{"compound": "ScRhSi", "space_group": "P-62m", "method": "r²SCAN", "density of states within about 0.2 eV of the Fermi energy [states/eV per atom]": 0.342}
{"compound": "CsKS", "space_group": "F-43m", "method": "GGA-PBEsol", "cell volume per atom [A^3/atom]": 38.5}
{"compound": "BaAlAs2O8", "space_group": "P-3m1", "method": "SCAN+rVV10", "E_f [eV atom⁻¹]": -2.09}
{"compound": "SrPbF6 (strontium hexafluoroplumbate)", "space_group": "R-3", "system": "+6.75% shear strain between [1-100] and [11-20]", "method": "HSE", "theoretical band gap [eV]": 6.04}
{"compound": "Rb4Br2IClF4", "space_group": "Amm2", "method": "HSE", "remark": "doubtful: it includes the strain energy of another functional's geometry", "E_f [eV atom⁻¹]": -1.87}
{"compound": "SnHgS2", "space_group": "P-3m1", "method": "GGA-PBEsol", "remark": "without LO-TO splitting", "highest phonon wavenumber at q = 0 (without LO–TO splitting) [cm^-1]": 339}
{"compound": "ZnSbO2I", "space_group": "P21/m", "method": "GGA-PBEsol", "cell volume per atom [A^3/atom]": 20.3}
{"compound": "MgGa2SnAs4", "space_group": "I-42m", "method": "optB86b-vdW", "cell volume per atom [A^3/atom]": 25.6}